formula, case, functional, remark, result
AlN(0001) with 75% OH and 25% H2O on the top-layer Al sites, "N atom (in C8H26HfN4; bonded to 2 C and Hf; one of 2 alike) of reacted Hf(NMe2)4 (turned into C8H26HfN4 (with H2 from the slab, on O)), at a coverage of 1.00/nm²", r²SCAN ΔSCF on r²SCAN+rVV10 geometries, "its lab check passed, but had no case like this; the slab has an unscreened polarization field; the surface is metastable, as it has a lower form; the slab's own field lowers the top's lines by roughly 0.55 eV against the substrate's; other products may be lower", "N 1s core-level binding energy (CLBE, from the surface's pre-adsorption vacuum level, aligned to one measured peak) 403.64 eV; N 1s binding energy shift relative to the substrate peak 1.85 eV; N 1s initial-state shift vs. the substrate line 1.33 eV"
Si(100)-(2×1) slab with one OH at the same end of every dimer in a row and one H at the opposite end, "N atom (in a molecule with no bond to the surface; bonded to 2 C and Hf; one of 3 alike) of intact adsorbed HfCp(NMe2)3, at a coverage of 0.85/nm²", HSE06 ΔSCF on r²SCAN+rVV10 geometries, "its lab check passed, but had no case like this; the surface is metastable, as it has a lower form", "N 1s core-level binding energy (CLBE, from the surface's pre-adsorption vacuum level, aligned to one measured peak) 402.97 eV"
β-Si3N4(0001) with 6.0 NH2 and 6.0 NH per nm², "N atom (in C6H18N3Zr; bonded to 2 H and Zr; accepting an H bond from N) of the adsorbed product of the step N-Zr(NEtMe)3* + NH3 → N-Zr(NH2)(NEtMe)2* + HNEtMe (earlier: Zr(NEtMe)4 binds at N-H and loses NEtMe as HNEtMe), coverage 0.67 per nm²", r²SCAN ΔSCF on r²SCAN+rVV10 geometries, "its lab check passed, but had no case like this; the product may have lower forms", "N 1s core-level binding energy (CLBE, from the surface's pre-adsorption vacuum level, aligned to one measured peak) 401.11 eV; N 1s binding energy shift relative to the substrate peak 0.69 eV; N 1s initial-state shift vs. the substrate line 0.05 eV; relaxation contribution to the N 1s chemical shift with respect to the substrate peak 0.64 eV"